Simulation summary

## CrCsO₂ in No. 43
r²SCAN+U results
formation energy: -1.8 eV/atom

## CuCsCl₅ in No. 15
DFT (PBE) results
formation energy: -0.8 eV/atom